{"compound": "clean α-Al2O3(0001) surface", "system": "Ge atom (in Cl3Ge; bonded to 3 Cl, and to O of the surface) of reacted GeCl4 (split into Cl3Ge (on Al and O) and Cl (on Al)), coverage = 0.73/nm2", "method": "PBEsol ΔSCF on r²SCAN+rVV10 geometries", "remark": "its lab check passed, but had no case like this; a 3p hole stands in for the 3d one; other products may be lower; less sure, as electrons probably drifted into a level that the hole pulls down", "Ge 3d5/2 XPS peak position on a binding-energy scale zeroed at the adsorbate-free surface's vacuum level and calibrated with one measured line [eV]": 37.94}
{"compound": "Ge(100)-p(2×2) (clean, buckled dimers)", "system": "surface Ge atom (bonded to 3 Ge, and to Mo of the adsorbate; 0.5 Å below the adsorbate-free surface's top heavy atom; one of 2 alike) beside reacted Mo(CO)6 (split into C5MoO5 (on Ge) and CO (on Ge)), coverage = 0.78/nm2", "method": "r²SCAN ΔSCF on r²SCAN+rVV10 geometries", "remark": "its lab check passed, but had no case like this; a 3p hole stands in for the 3d one; other products may be lower", "Ge 3d5/2 XPS peak position on a binding-energy scale zeroed at the adsorbate-free surface's vacuum level and calibrated with one measured line [eV]": 33.57, "EB(Ge 3d5/2) − EB(substrate Ge 3d5/2) [eV]": -0.23, "initial-state component of the Ge 3d5/2 binding energy shift with respect to the substrate line [eV]": -0.16, "Ge 3d5/2 final-state shift vs. the substrate line [eV]": -0.07}
{"compound": "gaseous tetramethylgermane (GeMe4)", "system": "Ge atom (bonded to 4 C), molecule in isolation", "method": "PBEsol ΔSCF on r²SCAN+rVV10 geometries", "remark": "a 3p hole stands in for the 3d one", "germanium 3d5/2 ionisation energy referred to the vacuum level and calibrated against one measured line [eV]": 35.43, "shift in Ge 3d5/2 core ionisation energy relative to germanium attached to 4 H in GeH4 gas [eV]": -1.42}
{"compound": "bare NiSi(010), in the setting Pnma, whose b is the shortest axis", "system": "Ge atom (in GeH3; bonded to 3 H, and to Si and 2 Ni of the surface) of reacted GeH4 (split into GeH3 (on Ni and Si) and H (on Si)), coverage 0.89 per nm²", "method": "PBEsol ΔSCF on r²SCAN+rVV10 geometries", "remark": "its lab check passed, but had no case like this; the thin slab distorts; the surface is metastable, as it has a lower form; a 3p hole stands in for the 3d one; other products may be lower", "Ge 3d5/2 core-level binding energy (CLBE, Fermi-level reference, aligned to one measured peak) [eV]": 29.81}
{"compound": "chlorine-passivated Si0.5Ge0.5(100)-2×1 surface (one Cl on each dimer atom)", "system": "surface Ge atom (bonded to Cl, 2 Ge and Si; 2.0 Å below the surface's top heavy atom)", "method": "HSE06 ΔSCF on r²SCAN+rVV10 geometries", "remark": "one random arrangement of the alloy; a 3p hole stands in for the 3d one", "germanium 3d5/2 ionisation energy referred to the vacuum level and calibrated against one measured line [eV]": 35.67, "EB(Ge 3d5/2) − EB(substrate Ge 3d5/2) [eV]": 0.56}
{"compound": "Ir(111), with a quarter layer of O in fcc hollows (2×2)", "system": "Ge atom (in ClGe; bonded to Cl, and to 3 Ir of the surface) of reacted GeCl4 (split into ClGe (on Ir) and 3 × Cl (on Ir)), coverage 0.98 per nm²", "method": "RPBE ΔSCF on r²SCAN+rVV10 geometries", "remark": "its lab check passed, but had no case like this; a 3p hole stands in for the 3d one; other products may be lower", "Ge 3d5/2 core-level binding energy (CLBE, Fermi-level reference, aligned to one measured peak) [eV]": 29.65}
{"compound": "α-cristobalite SiO2(101) with 4.9 single silanols per nm²", "system": "Ge atom (in C6H20GeHfN3O3; bonded to 3 O, and to O of the surface) of the adsorbed product of the step Ge-O-H* + Hf(NMe2)4 → Ge-O-Hf(NMe2)3* + HNMe2 (earlier: GeCl4 binds at O-H and loses Cl as HCl, then H2O replaces the grafted group's Cl with OH, releasing HCl (three times)), coverage 0.61 per nm²", "method": "HSE06 ΔSCF on r²SCAN+rVV10 geometries", "remark": "its lab check passed, but had no case like this; a 3p hole stands in for the 3d one; the product may have lower forms", "Ge 3d5/2 XPS peak position on a binding-energy scale zeroed at the adsorbate-free surface's vacuum level and calibrated with one measured line [eV]": 37.41}
{"compound": "F-terminated rutile GeO2(110) (terminal F: 5.6 nm⁻², bridging F: 5.6 nm⁻²)", "system": "surface Ge atom (bonded to 4 O and 2 F; 1.9 Å below the surface's top heavy atom; one of 6 alike)", "method": "HSE06 ΔSCF on r²SCAN+rVV10 geometries", "remark": "its lab check passed, but had no case like this; a 3p hole stands in for the 3d one", "germanium 3d5/2 ionisation energy referred to the vacuum level and calibrated against one measured line [eV]": 40.79, "EB(Ge 3d5/2) − EB(substrate Ge 3d5/2) [eV]": 0.76}
{"compound": "gaseous digermane (Ge2H6)", "system": "Ge atom (bonded to 3 H and Ge; one of 2 alike), molecule in isolation", "method": "r²SCAN ΔSCF on r²SCAN+rVV10 geometries", "remark": "a 3p hole stands in for the 3d one", "germanium 3d5/2 ionisation energy referred to the vacuum level and calibrated against one measured line [eV]": 36.37, "shift in Ge 3d5/2 core ionisation energy relative to germanium attached to 4 H in GeH4 gas [eV]": -0.48, "Ge 3d5/2 XPS shift due to initial-state effects, relative to Ge with 4 bonded H neighbors in GeH4 vapor [eV]": 0.05, "core-hole screening part of the Ge 3d5/2 CLS relative to Ge coordinated to 4 H in an isolated GeH4 molecule [eV]": -0.53}
{"compound": "gaseous tetraethoxygermane (Ge(OEt)4)", "system": "Ge atom (bonded to 4 O), isolated molecule", "method": "r²SCAN ΔSCF on r²SCAN+rVV10 geometries", "remark": "a 3p hole stands in for the 3d one", "germanium 3d5/2 ionisation energy referred to the vacuum level and calibrated against one measured line [eV]": 37.07, "shift in Ge 3d5/2 core ionisation energy relative to germanium attached to 4 H in GeH4 gas [eV]": 0.22, "Ge 3d5/2 XPS shift due to initial-state effects, relative to Ge with 4 bonded H neighbors in GeH4 vapor [eV]": 0.77, "core-hole screening part of the Ge 3d5/2 CLS relative to Ge coordinated to 4 H in an isolated GeH4 molecule [eV]": -0.55}
{"compound": "Ru(0001)-p(2×2)-O (θ = 1/4, hcp sites)", "system": "Ge atom (in GeH3; bonded to 3 H, and to 3 Ru of the surface) of reacted GeH4 (split into GeH3 (on Ru) and H (on Ru)), coverage = 0.99/nm2", "method": "r²SCAN ΔSCF on r²SCAN+rVV10 geometries", "remark": "its lab check passed, but had no case like this; a 3p hole stands in for the 3d one; other products may be lower", "Ge 3d5/2 core-level binding energy (CLBE, Fermi-level reference, aligned to one measured peak) [eV]": 29.20}
{"compound": "bare (111)-oriented copper surface", "system": "Ge atom (in Ge2H5; bonded to 3 H and Ge) of reacted Ge2H6 (split into Ge2H5 (on Cu) and H (on Cu)), coverage = 1.14/nm2", "method": "r²SCAN ΔSCF on r²SCAN+rVV10 geometries", "remark": "its lab check passed, but had no case like this; a 3p hole stands in for the 3d one; other products may be lower", "Ge 3d5/2 core-level binding energy (CLBE, Fermi-level reference, aligned to one measured peak) [eV]": 29.68}
{"compound": "gaseous germanium tetraiodide (GeI4)", "system": "Ge atom (bonded to 4 I), molecule in isolation", "method": "RPBE ΔSCF on r²SCAN+rVV10 geometries", "remark": "a 3p hole stands in for the 3d one", "germanium 3d5/2 ionisation energy referred to the vacuum level and calibrated against one measured line [eV]": 37.84, "shift in Ge 3d5/2 core ionisation energy relative to germanium attached to 4 H in GeH4 gas [eV]": 0.99}